Simulation summary

DD-r²SCANH run on K2AuSb (space group Cmcm), neutral K interstitial, 32-atom cell (remark: doubtful: the k-mesh, or the interpolation on it, may be too coarse) finished: theoretical widest gap near the Fermi level = 1.245 eV
r²SCAN run on wolframite-type scandium tantalate, tantalum-site gallium, on 1 of 4 sublattice sites finished: theoretical widest gap near the Fermi level = 3.548 eV, theoretical gap between filled and empty levels = 0.500 eV
PBEsol+DMFT run on TaMo2CrN2 (space group P4mm) finished: largest lasting moment of a d shell in the paramagnet = 1.968 μB, largest instantaneous moment of a d shell = 2.579 μB
HSE run on Sc2Pd (space group Fd-3m), Hf substituting for Sc (14-fold site), 1 in 16 (remark: doubtful: it includes the strain energy of another functional's geometry) finished: substitution energy = 0.49 eV
HSE run on Ba2SrCa (space group F-43m) finished: density of states within about 0.4 eV of the Fermi level = 1.213 states/eV per atom
GGA-PBEsol run on Sc2PdCu (space group P4/mmm), (110) surface, 4.6 Å film finished: surface energy = 1.34 J/m²
GGA-PBEsol run on trirutile zinc tantalate, tantalum-site sodium, on 1 of 8 sublattice sites finished: net spin moment of the cell = 3.943 μB, largest spin moment on one atom = 0.796 μB
rev-vdW-DF2 run on tetragonal YRh2B2C (space group I4/mmm, no. 139), (100) slab, slab thickness = 9.4 Å finished: work function = 4.52 eV
HISS run on Sc4FeCo3 (space group I4/mmm), (100) surface, 8.7 Å film (remark: doubtful) finished: spin polarisation near the Fermi level = 44.20 %
HSE run on InGeTe3, tellurium-site phosphorus in a sheet, 16.7% P-doped finished: theoretical widest gap near the Fermi level = 1.106 eV, theoretical gap between filled and empty levels = 0.000 eV
GGA-PBEsol run on Co2AlSi (space group P4/mmm), (110) surface, 15.2 Å film finished: theoretical band gap = 0.00 eV
r²SCAN run on InSb (space group P3m1), Se substituting for In, 1 in 18 (remark: doubtful) finished: substitution energy = 2.08 eV
MACE-MPA-0+D3(BJ) (machine-learned potential) run on monoclinic ordered BeHg0.5Zn0.5Te1.25Se0.75 (space group Cm, no. 8) finished: highest zone-centre vibration of the computed cell = 518.4 cm⁻¹, energy of mixing from Be2HgZnTe4 and Be2HgZnSe4 in the P3m1 structure = 14.80 meV/atom
SOGGA run on monoclinic YRuAl11 intermetallic (space group C2/m, no. 12), yttrium-site strontium, on 1 of 4 sublattice sites finished: density of states within about 0.4 eV of the Fermi level = 0.405 states/eV per atom
LDA run on tetragonal cesium palladium copper chloride (Cs2PdCuCl6) (space group I4/mmm, no. 139) finished: density of states within about 0.4 eV of the Fermi level = 0.371 states/eV per atom
SCAN+rVV10 run on monoclinic cadmium mercury zinc selenide (CdHgZnSe3) (space group Cm, no. 8), (010) slab, slab thickness = 10.5 Å (remark: doubtful: it includes the strain energy of another functional's geometry) finished: surface energy = 0.39 J/m²
r²SCAN run on tetragonal YZr2Zn intermetallic (space group P4mm, no. 99) finished: density of states within about 0.2 eV of the Fermi level = 1.063 states/eV per atom, mean Fermi velocity = 2.158 10⁵ m/s
HSE run on Ba3In2Bi4, (010) film, about 7 Å thick (on the ordered crystal's own axes) (remark: doubtful: this k-mesh is coarse for a metal) finished: electron affinity = 3.05 eV
MS0 run on BaPtAuBiSb (space group P21/m) finished: energy of formation = -0.79 eV per atom
GGA-PBEsol run on rhombohedral scandium indium sulfide (Sc2InS) (space group R3m, no. 160), (11-20) slab, slab thickness = 7.0 Å finished: work function = 3.03 eV
BEEF-vdW run on Li2BaMg2Si2 (space group R-3m), Ga substituting for Li, 1 in 14 (remark: doubtful: it includes the strain energy of another functional's geometry) finished: substitution energy = 0.19 eV
optB88-vdW run on hexagonal HfTiSn intermetallic (space group P63/mmc, no. 194) (remark: doubtful: it includes the strain energy of another functional's geometry) finished: energy of mixing from Ti2Sn and Hf2Sn in the P63/mmc structure = 78.66 meV/atom
r²SCAN run on monoclinic Sc4FeBi intermetallic (space group C2/c, no. 15), (010) slab, slab thickness = 12.4 Å finished: work function = 3.12 eV
BLYP run on B2 CoAl (space group Pm-3m) finished: density of states within about 0.4 eV of the Fermi level = 0.559 states/eV per atom